First-principles data

Q: What does r²SCAN+rVV10 give for the etch step *Ga + *OH + HCl(g) → *Ga-Cl + H2O(g) (HCl turning OH into H2O) on GaN(10-10) with coadsorbed OH (one on each surface Ga) and H (one on each surface N) (0.99 nm² cell) (remark: not checked against measurements)?
A: The reaction energy from separated reactants to separated products is -0.58 eV, the energy of reaction from infinitely separated reactants to surface-bound products prior to desorption is -1.21 eV and the desorption energy of the gas-phase product is 0.63 eV.

Q: What does RPBE//rev-vdW-DF2 give for the elementary step SiHCH3* + * → CH3* + SiH* on Si-terminated TiSi2(111) in the C54 phase (remark: not checked against measurements)?
A: The reaction energy relative to isolated adsorbed species, without coadsorbate interactions is 0.50 eV.

Q: What does r²SCAN+rVV10//rev-vdW-DF2 give for the reaction Ti(N(CH3)2)2Cl2* + Al(N(CH3)2)2* → Al(N(CH3)2)2Cl* + Ti(N(CH3)2)2Cl* on Al-terminated γ-TiAl(110) (remark: this method puts whole depositions too far uphill; the slab's lower magnetic state isn't used)?
A: The reaction energy relative to isolated adsorbed species, without coadsorbate interactions is -0.11 eV.

Q: What does r²SCAN+rVV10 give for the reaction Mo(NMe2)4 → Mo(NMe2)3* + NMe2* (Mo(NMe2)4 = tetrakis(dimethylamido)molybdenum) at a full inhibitor layer of acetic acid (bound by AcOH → C2H3O* + O* + ½ H2; 3.9 per nm²) on pristine Mo(110) (1.54 nm² cell) (remark: not checked against measurements; the inhibitors move aside, over an unknown barrier)?
A: The reaction energy from the separated reactants to the adsorbed products is -0.47 eV.